Calculated properties

compound	functional	remark	result
marcasite-type copper diselenide (101)/tetragonal CdZnTe2(001) [zincblende (100)]	r²SCAN+rVV10	this method failed a lab check: work of separation	separation work 0.48 J/m2
cubic Cu3Au(111)/L12 ScRh3(111)	r²SCAN+rVV10	-	separation work 3.66 J/m2; d_min (film–substrate) 2.58 Å; Φ(Cu3Au) − Φ(ScRh3) 0.46 eV
CuAu(101) on HfO2(101) (tetragonal zirconia structure)	r²SCAN+rVV10	this method failed a lab check: a work of adhesion's change between two substrates	ideal work of separation (W_sep) 0.83 J/m2; interfacial work of adhesion (bounded above by 2γ of the metal) 0.83 J/m2; wetting angle θ 114 °
FeB-type zirconium monogermanide (110)/tetragonal magnesium silicon arsenide (110)	r²SCAN+rVV10	this method failed a lab check: work of separation	separation work 1.38 J/m2
Fm-3m HfC(100) on R-3m NaTmS2(0001)	r²SCAN+rVV10	this method failed a lab check: work of separation	separation work 0.49 J/m2
rhombohedral SrSn2As2(0001)/cubic ruthenium aluminide (111)	r²SCAN+rVV10	-	separation work 3.42 J/m2; d_min (film–substrate) 2.53 Å; Φ(SrSn2As2) − Φ(RuAl) -0.85 eV
AuCu3-type TmIn3(100)/tetragonal V8N(100)	r²SCAN+rVV10	-	separation work 3.14 J/m2; d_min (film–substrate) 2.63 Å; Φ(TmIn3) − Φ(V8N) -0.62 eV
zinc-blende beryllium telluride (110)/monoclinic lanthanum disilicate (011)	r²SCAN+rVV10	-	separation work 0.66 J/m2; d_min (film–substrate) 1.53 Å; interfacial dipole energy 1.81 eV